According to HSE, Ag₂MgSiTe₂S₂ [No. 5] (remark: doubtful) has a directional harmonic mean hole mass ⟨1/mh*⟩⁻¹ of 1.036 m₀.
At the PET-OMAD-S (machine-learned potential) level, Ge₉C [No. 8] shows a Debye temperature derived from elastic moduli of 347.3 K.